Calculations on Mo3SSe3Te2 in #8 with MACE-MPA-0+D3(BJ) (machine-learned potential) yield a bulk modulus of 50 GPa.
With MACE-MPA-0 (machine-learned potential), we obtain for Sn3Ge3P7N in #174 a bulk modulus of 29 GPa.
With PET-OMat-S (machine-learned potential), we obtain for AlInPSb in #6 a bulk modulus of 53 GPa.
With DFT (PBE), we obtain for Al4P2AsSb in #8 a bulk modulus of 68 GPa.
With DFT (PBE), we obtain for Y2PS in #123 a bulk modulus of 91 GPa.
Calculations on Nb3Co8 in C2/m with SevenNet-0 (machine-learned potential) yield a bulk modulus of 199 GPa.
With MACE-MPA-0 (machine-learned potential), we obtain for PdFeSrGe2 in #119 a bulk modulus of 70 GPa.
Calculations on In6As5P in Cm with GFN1-xTB (tight binding) yield a bulk modulus of 55 GPa.